compound; space group; case; functional; remark; result
H-covered Si(001)-2×1 with rebonded SB steps; -; "reaction SiHCl3(g) + H* → SiHCl2* + HCl(g) (exchange with a surface group; the two bonds swap partners) at a surface Si atom that is rebonded to a step, 4.73 nm² cell"; r2SCAN+rVV10; -; Si-Si bond length of the newly formed bond in the product 2.33 Å
TiSi; Pnma; B migration by the interstitial mechanism, in the fastest direction, along [010], under 1 bar each of B2H6 and H2, as if the solution stayed dilute and no compound formed; r2SCAN+rVV10 + harmonic transition-state theory on rescaled r2SCAN geometries and vibrations; "not checked against measurements; beyond the dilute limit, so only a formal value"; log10 permeability in atoms/(m·s) at 800 °C 13.2
In_i in a-Si:H ([H] = 10 at.%); -; q = +1, mean over supercells; r2SCAN+rVV10 on r2SCAN geometries; "not checked against measurements; a learned potential made the glass; a lower path may be missing; a saddle is unconfirmed; may be too low, as a lower state was found"; activation barrier for moving 10 Å from the ground-state site 2.66 eV
one V atom on a perfect, vacancy-free 1T-TiS2 ML sheet (freestanding); -; at the saddle point for penetration through the sheet; r2SCAN+rVV10; -; "magnitude of z relative to the sheet midplane 0.30 Å; Bader effective charge of V, positive for electron loss 1.27 e; V magnetic moment (Hirshfeld) 0.65 μ_B; total magnetic moment 1 μ_B; d_min(V–S) 2.20 Å; d_min(V–Ti) 2.50 Å"